First-principles data

Compound  Symmetry  Case  Theory  Result
Ir2Nb3Ta3  Pmm2, orthorhombic  -  r2SCAN meta-GGA  lightness in the CIE L*a*b* color space 84; a* (CIELAB colour) 0.00; colour coordinate b* -1; C*ab 1
InNiCa  Pnma, orthorhombic  -  r2SCAN meta-GGA  dNN(Ni–In) 2.60 Å; dNN(Ca–Ni) 3.00 Å
GaPd14Ni  Amm2, orthorhombic  -  r2SCAN meta-GGA  absolute value of eQV_zz/h at the gallium nucleus 12.1 MHz; position of the highest-frequency peak in the gallium NQR spectrum 6.06 MHz
VCs2Br4  I4/mmm, tetragonal  -  r²SCAN+U+rVV10  effective mass of conduction electrons within the a–b plane 1.0 m0
HfNi2Rh  P4/mmm  -  r2SCAN meta-GGA  theoretical band gap Eg 0.0 eV
BaIn2Ge  Cmcm  -  r2SCAN meta-GGA  Ge 4s orbital occupancy per atom 1.4; occupied Ge 4s band center relative to the Fermi level -8.70 eV; Ge 4p orbital occupancy per atom 3.0; occupied Ge 4p band center relative to the Fermi level -3.11 eV
SnNaAsSe3  P21/m, monoclinic  -  r²SCAN+rVV10  E above hull 64 meV atom⁻¹; cohesive energy 3.17 eV/atom; theoretical density 5.08 g cm⁻³; ΔEf with SOC -0.538 eV/atom
Au4Y3Gd  Pm, monoclinic  -  r2SCAN meta-GGA  V/N 24 Å3/atom
Ta2HfP  Cmcm, orthorhombic  -  r2SCAN meta-GGA  absolute value of eQV_zz/h at the tantalum nucleus 1148 MHz; position of the highest-frequency peak in the tantalum NQR spectrum 226 MHz; main component Vzz of the EFG tensor at P 1.40 ×10²¹ V/m²; asymmetry parameter of the electric field gradient at P 0.52
GaIrRuTi  F-43m, cubic  Ir-193 Moessbauer spectrometry  r2SCAN meta-GGA  isomer shift at Ir nuclei with respect to a metallic Ir absorber -0.01 mm/s; iridium quadrupole splitting Δ 0.00 mm/s
Ra3MnO5  I4/mcm  -  r²SCAN+U  V/N 19 Å3/atom
BaRu2Sb2  I4/mmm  -  r²SCAN+rVV10  interband part of Im ε(ω) at a photon energy of 3 eV 7.7; interband part of Im ε(ω) at a photon energy of 5 eV 8.5
Pd6LaAs4  P-6m2, hexagonal  -  r2SCAN meta-GGA  real part of the dielectric function at 633 nm -1.9; Im(ε) at 633 nm 12
Na2Ta2P6O21  P63/m, hexagonal  -  r²SCAN with spin–orbit coupling  energy separation of the spin-split valence bands 0.00 meV; spin-splitting coefficient αVB 0.00 eV Å; CB spin splitting 0.00 meV; spin-splitting parameter α of the conduction band 0.00 eV Å
AlHf4Ge  P4/mcc, tetragonal  -  r2SCAN meta-GGA  orbital-resolved DOS at EF for Hf 5d (eV⁻¹ per Hf atom) 0.73; orbital-resolved DOS at EF for Al 3p (eV⁻¹ per Al atom) 0.32; orbital-resolved DOS at EF for Ge 4s (eV⁻¹ per Ge atom) 0.014; orbital-resolved DOS at EF for Ge 4p (eV⁻¹ per Ge atom) 0.15
Ga3PdTa2  P63/mmc, hexagonal  -  r2SCAN meta-GGA  orbital-resolved DOS at EF for Ta 5d (eV⁻¹ per Ta atom) 0.62; orbital-resolved DOS at EF for Pd 4d (eV⁻¹ per Pd atom) 0.21; orbital-resolved DOS at EF for Ga 4s (eV⁻¹ per Ga atom) 0.010; orbital-resolved DOS at EF for Ga 4p (eV⁻¹ per Ga atom) 0.11